Calculated properties

The band of the O-H stretch of OH bonded to Si (one mode per cell) at the reacting site after the step O-HfI3* + NH3 → O-HfI2(NH2)* + HI (earlier: HfI4 binds at O-H and loses I as HI) on OH-terminated α-cristobalite SiO<sub>2</sub>(101) with 4.9 single Si-OH groups per nm² (simulation cell of 1.6 nm²) was studied in rev-vdW-DF2 (remark: such values missed their lab check in r2SCAN+rVV10; the product may have lower forms), where its harmonic frequency equals 3691 cm⁻¹.
The band of the O-H stretch of OH bonded to Ga (one mode per cell) at the reacting site before the step O-HfCl3* + H2O → O-HfCl2(OH)* + HCl (earlier: HfCl4 binds at O-H and loses Cl as HCl) on a-InGaZnO<sub>4</sub> with 6.9 surface OH sites per nm² (simulation cell of 1.2 nm²) was studied in r2SCAN+rVV10 (remark: such values missed their lab check in r2SCAN+rVV10; one small patch, and a learned potential made the glass; other bonds also changed, which the equation doesn't show), where its harmonic frequency equals 3800 cm⁻¹, its fundamental frequency in the Morse oscillator model equals 3614 cm⁻¹ and its ω<sub>harm</sub> (D in place of H) equals 2766 cm⁻¹.
The band of the symmetric Sn-H stretch of SnH3 bonded to Si (one mode per cell) at the reacting site after the step SnH4(g) → SnH3* + H* (at two bonded surface atoms (bare Si and bare Si)) on otherwise H-covered Si(110) (1.3 nm² cell) was studied in r2SCAN+rVV10 (remark: the product may have lower forms), where its harmonic frequency equals 1891 cm⁻¹, its fundamental frequency in the Morse oscillator model equals 1826 cm⁻¹ and its ω<sub>harm</sub> (D in place of H) equals 1340 cm⁻¹.
Within r2SCAN+rVV10, the band of the antisymmetric Ru-O stretch of O bonded to three Ru and Si (one mode per cell) at the reacting site after the step SiMe3(NMe2) → SiMe3* + NMe2* on Ru(0001)-(2×2)-O (hcp hollow, 1/4 ML) (simulation cell of 1.0 nm²) (remark: such values missed their lab check in r2SCAN+rVV10; the product may have lower forms) is found to have a harmonic frequency of 330 cm⁻¹ and an ω<sub>harm</sub> (D in place of H) of 313 cm⁻¹.
Mg<sub>Ga</sub>–F<sub>i</sub> in wurtzite GaN (#186) (charge 0, Cs symmetry, local vibrational mode: the 3rd highest of 6, mostly of atoms other than the defect's F and Mg) was studied in DFT (r2SCAN) (remark: may lie within the host's longitudinal optical band), where its harmonic vibrational frequency equals 750 cm⁻¹.
Within rev-vdW-DF2, the band of the bend of OH bonded to two Al and Ti (mixed with the bend of OH bonded to two Al; the 3rd highest in wavenumber of 4 such; one mode per cell) at the reacting site after the step O-SiMe3* + TiCl4 → O-TiCl3* + SiMe3Cl (earlier: SiMe3(NMe2) binds at O-H and loses NMe2 as HNMe2) on surface-hydroxylated α-Al<sub>2</sub>O<sub>3</sub>(0001) with bridge-bonded OH at an areal density of 15.3 nm⁻² (simulation cell of 1.4 nm²) (remark: such values missed their lab check in r2SCAN+rVV10; the product may have lower forms) is found to have a harmonic frequency of 937 cm⁻¹.
The band of the antisymmetric deformation of CH3 bonded to Ir (mixed with the antisymmetric deformation of CH3 bonded to Pt; 2 modes per cell) at the reacting site after the step Pt(MeCp)Me3 → Pt(MeCp)Me2* + Me* on pristine Ir(111) (simulation cell of 1.0 nm²) was studied in rev-vdW-DF2 (remark: such values missed their lab check in r2SCAN+rVV10; other bonds also changed, which the equation doesn't show; the product may have lower forms), where its intensity-weighted harmonic frequency ΣI_iω_i/ΣI_i equals 1377 cm⁻¹.
Within rev-vdW-DF2, the band of the bend of OH bonded to two Hf (the highest in wavenumber of 3 such; one mode per cell) at the reacting site after the step O-H* + O-MoO2Cl* → (O)2MoO2* + HCl (earlier: MoO2Cl2 binds at O-H and loses Cl as HCl) on (001) facet of monoclinic HfO<sub>2</sub> hydroxylated to 7.6 bridging OH sites per nm² (simulation cell of 1.1 nm²) (remark: such values missed their lab check in r2SCAN+rVV10; the product may have lower forms) is found to have a harmonic frequency of 1228 cm⁻¹.
Within RPBE, B<sub>Ge</sub>–O<sub>i</sub> in Ge-I (at the measured lattice, charge -1, C1 but nearly Cs symmetry, local vibrational mode: the highest of 5, shared by the defect's O and B) is found to have a harmonic wavenumber for a supercell of 64 lattice sites with single-k-point sampling of 1116 cm⁻¹.
V<sub>N</sub>–H<sub>i</sub> in wurtzite AlN (charge -1, C1 but nearly Cs symmetry, local vibrational mode: the 3rd highest of 3) was studied in PBEsol at r2SCAN's lattice, where its harmonic vibrational frequency equals 1118 cm⁻¹.
Within rev-vdW-DF2, the band of the scissor of NH2 bonded to Si (mixed with the scissor of NH2 bonded to Hf and Si; the higher in wavenumber of 2 such; one mode per cell) at the reacting site after the step N-H* + Hf(NMe2)4 → N-Hf(NMe2)3* + HNMe2 on β-Si3N4(10-10) with 4.5 NH2 and 4.5 NH per nm² (1.3 nm² cell) (remark: such values missed their lab check in r2SCAN+rVV10; the product may have lower forms) is found to have a harmonic frequency of 1554 cm⁻¹.
Within HSE06 at r2SCAN's lattice, N<sub>O</sub>–Ti<sub>Hf</sub> in ordered Hf<sub>0.5</sub>Zr<sub>0.5</sub>O<sub>2</sub> (#7) (polar orthorhombic phase, Hf and Zr in alternate (001) planes, charge +1, at a 3-fold site of O, C1 symmetry, local vibrational mode: the only one, mainly a stretch of O-N) (remark: its lab check passed, but had no case like this; may lie within the host's longitudinal optical band) is found to have a harmonic vibrational frequency of 894 cm⁻¹.